Computed values

hexagonal BaAuSn (No. 194), +0.75% equibiaxial strain in (11-20) / HSEsol / lowest zone-center optical phonon frequency (negative if imaginary) 33.60 cm-1
tetragonal YGe2TaO8 (No. 119) / PBEsol / lowest zone-center optical phonon frequency (negative if imaginary) 81.24 cm-1 / orientationally averaged electronic relative permittivity ε_r,∞ 4.521 / lattice thermal conductivity at 300 K, averaged over x, y and z 9.129 W/(m K) / κ_L perpendicular to c at 300 K 8.555 W/(m K) / c-axis lattice thermal conductivity at 300 K 10.28 W/(m K) / lattice thermal conductivity (κ_xx + κ_yy + κ_zz)/3 at 300 K with one isotope per element 9.167 W/(m K)
Cs2InBiCl6 (Fm-3m) / PBEsol / lowest zone-center optical phonon frequency (negative if imaginary) -40.46 cm-1
tetragonal Fe2Pd3Cu (No. 123), at the lattice parameters of Fe2Pd3Au / PBEsol / lowest zone-center optical phonon frequency (negative if imaginary) 70.71 cm-1